First-principles data

We ran PET-OMAD-S (machine-learned potential) on SrAg3 (Pm-3m) (remark: doubtful: the cell and its end members may not have kept one structure) and found that its mixing enthalpy (reference states: Sr and Ag, both in space group Fm3̄m) is 11.86 meV atom⁻¹.